Calculated properties

Task: estimate the PBE-D4 result for the ZrF6-pillared Ni(pyrazine)2 framework at a strain of +0.9%.
Answer: pore-limiting diameter 3.05 angstrom and magnitude of the Xe adsorption energy 37.3 kJ/mol

Task: estimate the r²SCAN-D4 geometry with van der Waals radii result for Zn(aminopyrazine)(pyrazine)SiF6 at +0.6% strain.
Answer: pore-limiting diameter 3.08 angstrom